Computed values

Cd₈Se₃Te₅ (Cm) by rMS-RPBEl -> theoretical largest energy gap near the Fermi level 0.769 eV, theoretical energy gap between occupied and unoccupied states 0.769 eV
(001) InAuHf surface (Cmcm), 5.1 Å thin film by rev-vdW-DF2 -> work function 4.15 eV